Simulation summary

Calculations on (100) cleavage of TiN in Fm-3m (interlayer spacing 2.12 Å at the cut, mixed Ti/N termination on both faces) with r2SCAN meta-GGA yield a traction at a rigid opening displacement of 0.15 Å of 23.0 GPa, a traction at a rigid opening displacement of 0.3 Å of 31.0 GPa, a traction at a rigid opening displacement of 0.39 Å of 31.9 GPa, a traction at a rigid opening displacement of 0.45 Å of 31.5 GPa, a traction at a rigid opening displacement of 0.6 Å of 28.5 GPa and a traction at a rigid opening displacement of 0.8 Å of 22.5 GPa.